Within RPBE on r2SCAN+rVV10 geometries, a ferroelectric o-phase (Pca21) ZrO2 (001) layer between two grounded Mo-terminated MoN (0001) contacts (8 cation layers thick, NiAs-type MoN strained to match the film, abrupt interfaces, single domain, polarization referenced to cubic fluorite) (remark: the same calculation in HSE06 missed its lab check; the electrode is strained by up to 7.6%) is found to have an electron barrier height for polarization directed away from the interface of 1.02 eV, an electron barrier Φe at the interface with positive bound polarization charge of 1.70 eV, an EF − EV at the interface that the polarisation points away from of 2.93 eV and a hole SBH at the interface on the head side of the polarization vector of 2.25 eV.
Within r2SCAN+rVV10, a ferroelectric o-phase (Pca21) Hf0.5Zr0.5O2 (001) layer between two grounded Mo (110) contacts (monodomain layer 8 cation planes thick, ordered cation sublattice, abrupt junctions, bcc Mo strained to be commensurate with the layer, P measured from cubic fluorite, F-rich upper interface (1/2 extra per outermost cation), polarized away from it) (remark: the same calculation in HSE06 missed its lab check) is found to have an electron barrier height for polarization directed away from the interface of 1.40 eV, an electron barrier Φe at the interface with positive bound polarization charge of 1.51 eV, an EF − EV at the interface that the polarisation points away from of 3.20 eV and a hole SBH at the interface on the head side of the polarization vector of 3.09 eV.
Within LDA on r2SCAN+rVV10 geometries, a SrRuO3/t-BaTiO3 (P4mm)/SrRuO3 (001) junction with RuO2-terminated electrodes at zero bias (short circuit) (17 cation planes thick, ending in BaO, cubic perovskite SrRuO3 strained to fit the film, abrupt single-domain model, with Pb in place of all the outermost cations at its top interface, polarized toward the top interface) (remark: the same calculation in HSE06 missed its lab check; sensitive to spin; a band edge may be pinned at the Fermi level) is found to have an electron barrier height for polarization directed away from the interface of 0.75 eV, an electron barrier Φe at the interface with positive bound polarization charge of 0.09 eV, an EF − EV at the interface that the polarisation points away from of 1.01 eV and a hole SBH at the interface on the head side of the polarization vector of 1.67 eV.
a ferroelectric o-phase (Pca21) Hf0.5Zr0.5O2 (001) layer between two grounded Ti-terminated TiN (111) contacts (8-cation-layer single-domain film, chemically ordered alloy, rock-salt TiN electrodes strained to match it, abrupt interfaces, polarization relative to cubic fluorite, O-enriched top interface (1/2 atom added per outermost cation), polarized toward the bottom electrode) was studied in TASK on r2SCAN+rVV10 geometries (remark: the same calculation in HSE06 missed its lab check; the film became distorted at an interface), where its electron barrier height for polarization directed away from the interface equals 0.81 eV, its electron barrier Φe at the interface with positive bound polarization charge equals 0.63 eV, its EF − EV at the interface that the polarisation points away from equals 4.51 eV and its hole SBH at the interface on the head side of the polarization vector equals 4.69 eV.
a metal-ferroelectric-metal stack of (111)-oriented Pca2_1 ZrO2 and V-terminated VN(111) at zero bias (NaCl-type VN strained onto a film of 6 cation planes, sharp-interface monodomain model, polarization relative to the cubic CaF₂-type structure) was studied in LDA on r2SCAN+rVV10 geometries (remark: the same calculation in HSE06 missed its lab check; the electrode is strained by up to 6.5%; an electrode reconstructed; the film became distorted at an interface), where its electron barrier height for polarization directed away from the interface equals 0.56 eV, its electron barrier Φe at the interface with positive bound polarization charge equals 0.82 eV, its EF − EV at the interface that the polarisation points away from equals 3.20 eV and its hole SBH at the interface on the head side of the polarization vector equals 2.95 eV.
a ferroelectric o-phase (Pca21) Hf0.5Zr0.5O2 (111) layer between two grounded Ru (0001) contacts (6 cation planes thick, ordered alloy, hcp Ru strained to fit the film, abrupt single-domain model, polarization counted from cubic fluorite, with 1/2 O removed and 1/2 N added for each outermost cation at its top interface, polarized toward the top interface) was studied in r2SCAN+rVV10 (remark: the same calculation in HSE06 missed its lab check), where its electron barrier height for polarization directed away from the interface equals 1.78 eV, its electron barrier Φe at the interface with positive bound polarization charge equals 1.62 eV, its EF − EV at the interface that the polarisation points away from equals 2.81 eV and its hole SBH at the interface on the head side of the polarization vector equals 2.97 eV.
Within r2SCAN+rVV10, a metal–ferroelectric–metal stack (P4mm BaTiO3 (001) film, IrAl (001) electrodes with Ir termination, short-circuited) (single-domain BaO-terminated slab, 17 cation layers thick, CsCl-type IrAl constrained to the slab's in-plane lattice, abrupt contacts) (remark: the same calculation in HSE06 missed its lab check; the electrode is strained by up to 6.2%; carriers spilled into the film in r2SCAN+rVV10, so barriers and fields reflect a pinned band edge, not the interface) is found to have an electron barrier height for polarization directed away from the interface of -0.33 eV, an electron barrier Φe at the interface with positive bound polarization charge of 0.67 eV, an EF − EV at the interface that the polarisation points away from of 2.57 eV and a hole SBH at the interface on the head side of the polarization vector of 1.57 eV.
a short-circuited metal-insulator-metal stack (metal: Ir(111), insulator: wurtzite Al0.67Sc0.33N(0001)) (MFM stack with abrupt interfaces, single-domain FE of 8 cation layers, lower-fraction cation in ordered zigzag chains, FCC iridium strained to the FE lattice) was studied in RPBE on r2SCAN+rVV10 geometries (remark: the same calculation in HSE06 missed its lab check), where its electron barrier height for polarization directed away from the interface equals 1.37 eV, its electron barrier Φe at the interface with positive bound polarization charge equals 1.79 eV, its EF − EV at the interface that the polarisation points away from equals 1.61 eV and its hole SBH at the interface on the head side of the polarization vector equals 1.18 eV.
a shorted capacitor of wurtzite AlN (0001) between Ti-ended TiN(111) electrodes (16 cation planes thick, rock-salt TiN strained to fit the film, abrupt single-domain model) was studied in TASK on r2SCAN+rVV10 geometries (remark: the same calculation in HSE06 missed its lab check; sensitive to spin), where its electron barrier height for polarization directed away from the interface equals 2.72 eV, its electron barrier Φe at the interface with positive bound polarization charge equals 3.26 eV, its EF − EV at the interface that the polarisation points away from equals 3.29 eV and its hole SBH at the interface on the head side of the polarization vector equals 2.75 eV.
Within LDA on r2SCAN+rVV10 geometries, a shorted capacitor of tetragonal (P4mm) BaTiO3 (001) between Ru-ended RuAl(001) electrodes (17 cation planes thick, ending in BaO, CsCl-type RuAl strained to fit the film, abrupt single-domain model) (remark: the same calculation in HSE06 missed its lab check; the electrode is strained by up to 5.9%; carriers spilled into the film in r2SCAN+rVV10, so barriers and fields reflect a pinned band edge, not the interface) is found to have an electron barrier height for polarization directed away from the interface of -0.03 eV, an electron barrier Φe at the interface with positive bound polarization charge of -0.20 eV, an EF − EV at the interface that the polarisation points away from of 1.80 eV and a hole SBH at the interface on the head side of the polarization vector of 1.97 eV.
a T-phase (P4mm) BaTiO3 (001) layer between two grounded V (001) contacts (16 cation planes thick, ending in TiO2 below and BaO above, bcc V strained to fit the film, abrupt single-domain model, polarized away from the top interface) was studied in RPBE on r2SCAN+rVV10 geometries (remark: the same calculation in HSE06 missed its lab check; the electrode is strained by up to 5.9%; carriers spilled into the film in r2SCAN+rVV10, so barriers and fields reflect a pinned band edge, not the interface), where its electron barrier height for polarization directed away from the interface equals -0.39 eV, its electron barrier Φe at the interface with positive bound polarization charge equals -0.05 eV, its EF − EV at the interface that the polarisation points away from equals 2.30 eV and its hole SBH at the interface on the head side of the polarization vector equals 1.96 eV.
Within RPBE on r2SCAN+rVV10 geometries, a tetragonal P4mm BaTiO3(001) slab between two TiN(001) contacts held at the same potential (17 cation planes thick, ending in TiO2, rock-salt TiN strained to fit the film, abrupt single-domain model) (remark: the same calculation in HSE06 missed its lab check; the electrode is strained by up to 6.1%; carriers spilled into the film in r2SCAN+rVV10, so barriers and fields reflect a pinned band edge, not the interface) is found to have an electron barrier height for polarization directed away from the interface of -0.08 eV, an electron barrier Φe at the interface with positive bound polarization charge of -0.26 eV, an EF − EV at the interface that the polarisation points away from of 1.97 eV and a hole SBH at the interface on the head side of the polarization vector of 2.15 eV.